{"compound": "gas-phase atomization of SeCl to Se + Cl", "method": "r2SCAN-D4//ωB97X-D3(BJ)", "remark": "not checked against measurements", "bond strength (BDE, 0 K) [eV]": 2.85}
{"compound": "gas-phase dissociation Ge(OEt) → Ge + OEt", "method": "B2GP-PLYP-D3(BJ)//ωB97X-D3(BJ)", "remark": "not checked against measurements; an atom's spin-orbit lowering may be too small; a structure keeps a stray imaginary mode", "bond strength (BDE, 0 K) [eV]": 3.75}
{"compound": "reaction ZrCl4(C2H4)(g) → ZrCl3(C2H4)(g) + Cl(g)", "method": "B2GP-PLYP-D3(BJ)//ωB97X-D3(BJ)", "remark": "not checked against measurements", "bond strength (BDE, 0 K) [eV]": 4.06}
{"compound": "the gas-phase dissociation BH2(NH2) → BH(NH2) + H", "method": "CCSD(T)//ωB97X-D3(BJ)", "remark": "not checked against measurements", "bond strength (BDE, 0 K) [eV]": 4.51}
{"compound": "the gas-phase dissociation OAc → CH3CO + O", "system": "parent molecule: the neutral radical of the acetato ligand", "method": "r2SCAN-D4//ωB97X-D3(BJ)", "remark": "not checked against measurements", "bond strength (BDE, 0 K) [eV]": 4.72}
{"compound": "the gas-phase dissociation FeI2(CO)4 → FeI2(CO)3 + CO", "method": "PBE0-D3(BJ)//ωB97X-D3(BJ)", "remark": "not checked against measurements; a ground state's spin is unsure", "bond strength (BDE, 0 K) [eV]": 1.14}
{"compound": "cleavage of the AlCl(NH2)–NH2 bond in gas-phase AlCl(NH2)2", "method": "ωB97M-V//ωB97X-D3(BJ)", "remark": "not checked against measurements", "bond strength (BDE, 0 K) [eV]": 4.66}
{"compound": "the gas-phase dissociation LuBr3 → LuBr2 + Br", "method": "CCSD(T)//ωB97X-D3(BJ)", "remark": "not checked against measurements", "bond strength (BDE, 0 K) [eV]": 4.51}
{"compound": "gas-phase dissociation IrMeF → IrMe + F", "method": "B2GP-PLYP-D3(BJ)//ωB97X-D3(BJ)", "remark": "not checked against measurements; a ground state's spin is unsure", "bond strength (BDE, 0 K) [eV]": 4.00}
{"compound": "reaction AlH2(NiPr2)(g) → AlH(NiPr2)(g) + H(g)", "method": "PBE0-D3(BJ)//ωB97X-D3(BJ)", "remark": "not checked against measurements", "bond strength (BDE, 0 K) [eV]": 3.41}
{"compound": "reaction CrO2(NH2)2(g) → CrO(NH2)2(g) + O(g)", "method": "ωB97M-V//ωB97X-D3(BJ)", "remark": "not checked against measurements; unsure, as CCSD(T) disagrees; the double hybrid and the other functionals disagree; a structure keeps a stray imaginary mode", "bond strength (BDE, 0 K) [eV]": 4.26}
{"compound": "gas-phase dissociation BH2(SMe) → BH2 + SMe", "method": "CCSD(T)//ωB97X-D3(BJ)", "remark": "not checked against measurements", "bond strength (BDE, 0 K) [eV]": 4.75}